[LDA] Ba2CoCuO6 (P-3m1) (remark: doubtful: it includes the strain energy of another functional's geometry): energy of mixing from BaCoO3 and BaCuO3 in the P63/mmc structure = -1.183 meV/atom